First-principles data

Formula  Space group  System  Theory  Result
Na<sub>3</sub>YbBr<sub>6</sub>  C2  -  r²SCAN+rVV10  cell volume per atom 29.6 Å³/atom
CaZn(AsO4)(OH)  P212121  -  DFT-r2SCAN  occupation n_4p per As atom 1.2; normalized first moment of the occupied As 4p projected density of states about the VBM -5.02 eV; occupation n_2p per O atom 5.1; normalized first moment of the occupied O 2p projected density of states about the VBM -2.92 eV
Zn<sub>7</sub>Ga<sub>3</sub>  P-1  -  DFT-r2SCAN  bare plasma frequency ω<sub>pl</sub> 7.96 eV; root-mean-square Fermi velocity 12.3 ×10⁵ m/s; ρ<sub>0λ</sub> product 10.2 ×10⁻¹⁶ Ω m²; lowest Drude plasma frequency 6.30 eV; largest principal plasma frequency 9.26 eV; ρ × λ (best axis) 7.97 ×10⁻¹⁶ Ω m²
Y<sub>3</sub>Pt<sub>4</sub>Ge<sub>13</sub>  Cc  -  DFT-r2SCAN  electronic density of states at the Fermi level N(E<sub>F</sub>) 0.24 per eV per atom
Ti<sub>5</sub>Fe<sub>6</sub>Al  Immm  -  DFT-r2SCAN  modulus of rigidity 117 GPa; Young's modulus (Y) 296 GPa; Poisson ratio 0.26; crystallographic density D<sub>x</sub> 6.70 g/cm^3; bulk modulus under hydrostatic loading 207 GPa; universal anisotropy 0.24
La<sub>2</sub>Mg<sub>4</sub>PdAg  Amm2  -  DFT-r2SCAN  bare plasma frequency ω<sub>pl</sub> 3.15 eV; root-mean-square Fermi velocity 4.36 ×10⁵ m/s; ρ<sub>0λ</sub> product 23.0 ×10⁻¹⁶ Ω m²; lowest Drude plasma frequency 2.57 eV; largest principal plasma frequency 3.98 eV; ρ × λ (best axis) 15.0 ×10⁻¹⁶ Ω m²
Sr3GaAlSi2  Imm2  -  DFT-r2SCAN  reflectance at a wavelength of 450 nm 42 %; reflectance at a wavelength of 550 nm 43 %; reflectance at a wavelength of 633 nm 40 %; reflectance at a wavelength of 650 nm 40 %
TiMoSn<sub>4</sub>  I4/mcm  Sn-119 Moessbauer spectrometry  DFT-r2SCAN  Sn Mössbauer isomer shift with respect to CaSnO<sub>3</sub> or SnO<sub>2</sub> 2.00 mm/s; Sn quadrupole splitting 1.50 mm/s; principal component of the electric field gradient at the tin site -17.8 ×10²¹ V/m²; tin electric field gradient (EFG) asymmetry parameter 0.32